1. GaN, interstitial Ti atom (Ti(i)), charge +3, spin 1/2, about Cs symmetry, nucleus: Ga with 4 N at 1.94 to 2.00 Å, 3.64 Å from the atom with the most spin, mean of 2 alike: r2SCAN on HSE06 geometries (remark: the isotropic part lacks core polarization; in a test radical the isotropic part was over 25% off the all-electron value) Fermi contact term for ⁶⁹Ga 15.3 MHz, ⁶⁹Ga anisotropic hyperfine parameter b (A∥ = a + 2b) 0.97 MHz